DFT results

Q: What does GW (G0W0@PBE) give for KBr in Fm-3m (on the lattice of KI)?
A: The calculated electronic band gap is 6.78 eV.
As measured, unstrained KBr (Fm-3m) has a band gap of 7.6 eV.

Q: What does GGA-PBEsol give for Cu2InAlO4 in #44?
A: The average electron effective mass is 0.54 m0.

Task: estimate the GGA-PBEsol result for rock-salt silver chloride.
Answer: calculated minimum direct band gap 3.030 eV
Measurements on it find a smallest direct gap of 5.15 eV (single crystal, direct transition at zone centre).

Q: What does r2SCAN meta-GGA give for CuAlSSe in #9?
A: The avg. NN distance at the Cu site (4 neighbors) is 2.366 angstrom.

Q: What does GGA-PBE give for ordered In0.4Al0.6As in #160 ((0001) in-plane biaxial strain of +1%)?
A: The calculated minimum direct band gap is 0.742 eV.

Q: What does PET-OMat-S (machine-learned potential) give for WIrO4 in #65 (remark: doubtful: it relaxed to a cell whose proportions differ from the given one's by over 8%)?
A: The polycrystalline shear modulus in the Voigt-Reuss-Hill approximation is 90.02 GPa, the Hill-averaged Young's modulus is 240.5 GPa, the Hill-averaged Poisson ratio is 0.336, the polycrystalline longitudinal elastic wave velocity vl is 5.873 km/s, the shear sound speed (polycrystalline) is 2.920 km/s and the elastic Debye temperature θD is 431.8 K.

Task: estimate the MS2 result for Ga2AlAsSb2 in #44 ((001) in-plane biaxial strain of -3%).
Answer: energy difference ΔE with respect to the unstrained lattice 17.74 meV atom⁻¹ and direction-averaged in-plane stress σip (positive for tension) -3.802 GPa

Task: estimate the rev-vdW-DF2 result for Cd3Br4Cl2 in #2 ((100) in-plane biaxial strain of -2.4%) (remark: doubtful).
Answer: hole conductivity effective mass (directional harmonic mean) 1.167 m0